DFT results

Q: What does r²SCAN give for InTi3Mg2 (Amm2, No. 38)?
A: The mean nearest-neighbour (NN) distance of magnesium for a coordination number of 12 is 3.015 Å.

Task: estimate the r²SCAN result for Zn4Au4La2MgLi (C2/m, No. 12).
Answer: mean nearest-neighbour (NN) distance of magnesium for a coordination number of 12 2.943 Å and mean nearest-neighbour (NN) distance of lithium for a coordination number of 12 2.930 Å